DFT results

| compound | symmetry | functional | result |
|---|---|---|---|
| As3 Ga3 In1 Sb1 | Pm | HSE06 | hole effective mass m_h* harmonically averaged over directions 0.108 mₑ; excess enthalpy over a mechanical mixture of Pm InGa₃Sb₄ and Pm InGa₃As₄ 5.284 meV per atom |
| germanium monoxide | Imm2 | HSE06 | calculated minimum direct band gap 3.328 eV |